BeZn2SeTe2 [Imm2] by SevenNet-0+D3(BJ) (machine-learned potential) -> formation energy -0.44 eV per atom
SnGeSTe [Pm], [010] axis strained uniaxially by -1.5% by r²SCAN+rVV10 -> hole effective mass m_h* harmonically averaged over directions 0.286 m_e, E_strain 1.089 meV/atom, uniaxial stress (tension positive) -0.860 GPa
Ga2Al3BAs6 [Cm] by EV93 -> hole effective mass m_h* harmonically averaged over directions 0.207 m_e
Sc2AgZn [Cmcm] by r2SCAN meta-GGA -> D(E) averaged from about 0.2 eV below to about 0.2 eV above E_F 0.686 states/eV per atom
TiFeAs [P-62m] by PBEsol+DMFT -> maximum long-time d-shell magnetic moment in the paramagnetic phase 0.517 Bohr magnetons, max. instantaneous d moment 1.796 Bohr magnetons, mass enhancement factor 1.526
Os4FeGa5 [P4/mmm], +1.6% biaxial strain in the (110) plane by DFT (PBEsol) -> relative change in the (110) interplanar spacing -1.205 %
Zr2TiPtS8 [P2/m], [010] axis strained uniaxially by +3.6% by r²SCANh -> calculated direct band gap 1.321 eV
ordered In0.8Ga0.2N [I-4], under biaxial strain of +1.2% in the (001) plane by DFT (PBEsol) -> volume per atom 14.7 Å³ per atom
Fe2CrCSn [P4/mmm] by rVV10 (remark: doubtful; without LO-TO splitting) -> highest phonon wavenumber at q = 0 (without LO–TO splitting) 602 cm-1
CdAlPS [R3m] by B3LYP -> calculated bandgap 3.01 eV
PtPd5Ni6 [Pmm2] by EAM (force field) (remark: without LO-TO splitting) -> highest phonon wavenumber at q = 0 (without LO–TO splitting) 271 cm-1
ordered SnS1.5Te0.5 [P3m1], uniaxially strained by +3% along [1-100], zero transverse strain by DFT-LDA -> D(E) averaged from about 0.2 eV below to about 0.2 eV above E_F 0.252 states/eV per atom